Calculated properties

r2SCAN meta-GGA gives the (112) facet of orthorhombic Ca2AuSi2 [Immm] a work function of 3.45 eV. r2SCAN+rVV10 predicts that the (110) facet of tetragonal CuAuSn [I4/mmm] has a surface energy of 1.03 J/m².